monoclinic CsZnH3 (P21/c) by r2SCAN (remark: without LO-TO splitting) => top zone-centre optical mode 1687 cm^-1
orthorhombic cesium bromodiiodide (Pnma) by r²SCAN+rVV10 (remark: without LO-TO splitting) => top zone-centre optical mode 166 cm^-1
ZrNb3O6 (R-3) by r2SCAN (remark: without LO-TO splitting) => top zone-centre optical mode 775 cm^-1
trigonal CuNiInF6 (P-31c) by r²SCAN+U (remark: without LO-TO splitting) => top zone-centre optical mode 436 cm^-1
CrSiO2 (P2/c) by r²SCAN+U (remark: has imaginary modes; without LO-TO splitting) => top zone-centre optical mode 573 cm^-1
orthorhombic K2ZnSiSe4 (Fddd) by r²SCAN+rVV10 (remark: without LO-TO splitting) => top zone-centre optical mode 434 cm^-1
rhombohedral lead zirconate (R-3c) by r2SCAN (remark: has imaginary modes; without LO-TO splitting) => top zone-centre optical mode 781 cm^-1
C5H12ClNO2 (P21) by r²SCAN+rVV10 (remark: without LO-TO splitting) => top zone-centre optical mode 3264 cm^-1
beta-iron tetraphosphide by r2SCAN (remark: without LO-TO splitting) => top zone-centre optical mode 533 cm^-1
rhombohedral LuCuO2 (R-3m) by r2SCAN (remark: without LO-TO splitting) => top zone-centre optical mode 691 cm^-1
tetragonal LaAuO (P4/nmm) by r2SCAN (remark: without LO-TO splitting) => top zone-centre optical mode 437 cm^-1
monoclinic Cd(H2PO4)2·2H2O (P21/c) by r²SCAN+rVV10 (remark: without LO-TO splitting) => top zone-centre optical mode 3373 cm^-1